Computed values

- WTiO4(0 0 1) surface (space group #4), 10.1 Å film: r2SCAN+rVV10 electron affinity χ 5.83 eV
- Ca2Au2PSb (space group P3m1), (11-20) surface, 8.9 Å film: vdW-DF3-opt2 electron affinity χ 3.55 eV
- Cd3STe2(0 1 0) surface (space group #44), 13.3 Å film: HSE06 electron affinity χ 3.98 eV
- SnZrO3 (space group #148), sheet, 1 layer: rVV10 electron affinity χ 2.44 eV
- RuInO4(0 0 1) surface (space group #13), 10.4 Å film: HSE06 (remark: not the ground state) electron affinity χ 5.05 eV
- Ge2Bi2S5 (space group P-3m1), sheet, 2 layers: mTASK electron affinity χ 4.30 eV
- InSnSe3 (space group P-31m), sheet, 1 layer: mBEEF electron affinity χ 4.84 eV
- CsNaPo(1 0 0) surface (space group #129), 5.4 Å film: LDA electron affinity χ 1.13 eV